DFT results

r2SCAN+rVV10 run on InSb-IV in Cmcm, no. 63 finished: elongation of the Wulff shape = 1.12, equilibrium crystal shape (ECS) flatness = 1.016, area fraction of the dominant facet family in the Wulff shape = 26 %, weighted surface energy of the Wulff shape = 0.50 J/m2, 5 nm particle formation energy = 0.053 eV per atom, degree of sphericity of the equilibrium crystal habit = 0.89